Computed values

[HISS] monoclinic HfO2 in P21/c, interstitial H next to interstitial O, net spin 1 μB at charge -2 and 0 μB at charge -3, in a metastable form at charge -3 (remark: one charge is never the lowest (negative U); the pair isn't bound at some charges; such values missed their lab check): vertical photoionization energy (electron release from charge -3) = 5.31 eV